First-principles data

Q: What does r2SCAN give for the neutral Zr self-interstitial (Zr$_\text{i}$) in tetragonal TlCuZrN$_{2}$ (P$\bar{4}$m2) (40-atom cell, chemical potentials of the pure elements)?
A: The formation enthalpy is -2.60 eV.

Q: What does PBE give for a (11$\bar{2}$0)-oriented surface of trigonal PdTeSe (P3m1) (d$_{slab}$ = 5.9 Å)?
A: The work function Φ is 4.98 eV.

Task: estimate the LDA result for hexagonal TiMoN$_{2}$ (P$\bar{6}$m2).
Answer: D(E) averaged from about 0.2 eV below to about 0.2 eV above E$_{F}$ 0.569 states/eV per atom and average Fermi velocity 2.775 10⁵ m/s

Task: estimate the HSE06@PBE result for a (11$\bar{2}$0)-oriented surface of trigonal ordered Mg$_{0.5}$Zn$_{0.5}$Te (P3m1) (d$_{slab}$ = 8.8 Å).
Answer: calculated direct gap E$_{g}$,dir 3.020 eV

Q: What does PBEsol give for a (11$\bar{2}$0)-oriented surface of rhombohedral CuCrSe$_{2}$ (R3m) (d$_{slab}$ = 3.7 Å)?
A: The surface energy per unit area is 0.47 J/m².

Q: What does PBEsol give for a neutral O vacancy defect (Vac$_\text{O}$) (site 2 of 4) in rhombohedral AgInPt$_{3}$O$_{8}$ (R3m) (26-atom cell, chemical potentials of the pure elements)?
A: The formation enthalpy is 2.63 eV.

Task: estimate the PBEsol result for a (010)-oriented surface of orthorhombic IrGe (Pnma) (d$_{slab}$ = 7.1 Å).
Answer: surface energy per unit area 1.84 J/m²

Task: estimate the PBEsol result for a P dopant on an O site (P$_\text{O}$) (site 2 of 6) in monoclinic Bi$_{2}$Ti$_{4}$O$_{11}$ (C2/m) (4.55% P-doped) (remark: doubtful).
Answer: total spin magnetic moment of the cell 1 Bohr magnetons and maximum local spin moment 0.285 Bohr magnetons

Task: estimate the HSE06@PBE result for monoclinic NaInSeTe (C2/m).
Answer: calculated energy gap 1.95 eV

Q: What does PBE give for a (010)-oriented surface of orthorhombic ordered HgSe$_{0.5}$Te$_{0.5}$ (Pmc2$_{1}$) (d$_{slab}$ = 7.7 Å)?
A: The calculated energy gap is 0.51 eV.

Task: estimate the LDA result for a (110)-oriented surface of zinc-blende ZnSe (d$_{slab}$ = 15.9 Å).
Answer: IP 5.84 eV
When it is measured, the ionisation energy is 6.82 eV ((110) face, photothreshold).

Task: estimate the PBE result for the (110) surface of NaLiCl2 (P4/mmm) (5.4 Å film).
Answer: electron affinity χ 1.53 eV

Task: estimate the PBEsol result for the (110) surface of B2 NiAl (Pm-3m) (8.2 Å film).
Answer: D(E) averaged from about 0.2 eV below to about 0.2 eV above E$_{F}$ 0.510 states/eV per atom

Task: estimate the r2SCAN result for monoclinic CoPdSi$_{2}$ (P2$_{1}$).
Answer: calculated energy gap 0.00 eV

Task: estimate the PBE+D3 result for a Se dopant on an I site (Se$_\text{I}$) (site 3 of 6) in 6H-CdI$_{2}$ (P3m1) (16.7% Se-doped).
Answer: total spin magnetic moment of the cell 1 Bohr magnetons and maximum local spin moment 0.396 Bohr magnetons

Q: What does PBE give for a (001) film of LaC2 (about 13 Å thick)?
A: The D(E) averaged from about 0.2 eV below to about 0.2 eV above E$_{F}$ is 0.348 states/eV per atom.